Computed values

compound; space group; case; theory; result
CaMg5Se6; C2/m; (010) facet, film 17.6 angstroms in thickness; N12; EA 3.8 eV
ScNiSn; F-43m; (110) facet, film 8.6 angstroms in thickness; r2SCAN; average DOS within approximately ±0.2 eV of the Fermi level 0.642 states/eV per atom